DFT results

We ran derived from G₀W₀@HSE06 on La3NF6 [Imm2] and found that its ΔEg (G₀W₀ − HSE06) is 1.08 eV.
When pre-perovskite PbTiO3 is calculated with r2SCAN meta-GGA, the crystal density is 6.84 g/cm^3, the signed distance to the hull of all other phases (positive above) is 5 meV per atom and the atomization energy per atom is 5.74 eV/atom. In experiments on PbTiO3 (P4mm), the density is 7.96 g/cm³.
We ran r2SCAN meta-GGA on tetragonal Sr2Mg2Mn2Sn3 [I4mm] and found that its ΔEf is -0.4 eV/atom.
When cubic Ra2HgBr6 [Fm-3m] is calculated with r2SCAN+rVV10, the crystal density is 6.44 g/cm^3, the signed distance to the hull of all other phases (positive above) is 95 meV per atom and the atomization energy per atom is 3.20 eV/atom.
When monoclinic Rb2TaCl4F2 [C2/m] is calculated with r2SCAN+rVV10, the crystal density is 3.89 g/cm^3, the signed distance to the hull of all other phases (positive above) is 7 meV per atom and the atomization energy per atom is 4.35 eV/atom.
When hexagonal LiSrSb [P6_3/mmc] is calculated with DD-r2SCANH with spin-orbit coupling, the lowest direct band-to-band transition energy minus band gap in DD-r2SCANH is 0.44 eV.
When tetragonal Ca2Rh2In [P4/mbm] is calculated with r2SCAN meta-GGA, the net spin moment is 0.0 Bohr magnetons per atom.
When LiCaAlF6 [P312] is calculated with HSE06 hybrid DFT, the theoretical minimum direct band gap is 10.21 eV, the crystal density is 2.96 g/cm^3 and the signed distance to the hull of all other phases (positive above) is -20 meV per atom. Measurements on LiCaAlF6 (P-31c) find an optical gap of 10.7 eV (optical absorption edge). Measurements on LiCaAlF6 (colquiriite, P-31c) find a density of 2.95 g/cm³ (calculated from X-ray cell).